DFT results

Calculations on Nb on the Ga site (Nb(Ga)) in wurtzite gallium mononitride (charge 0, spin 1, about C3v symmetry, nucleus: Ga with 4 N at 1.93 to 1.95 Å, 3.24 Å from the atom with the most spin, mean of 6 alike) with HSE06 (remark: the isotropic part lacks core polarization) yield a principal ⁶⁹Ga hyperfine value (smallest in size) of 47.7 MHz, a principal ⁶⁹Ga hyperfine value (middle in size) of 48.2 MHz and a principal ⁶⁹Ga hyperfine value (largest in size) of 53.2 MHz.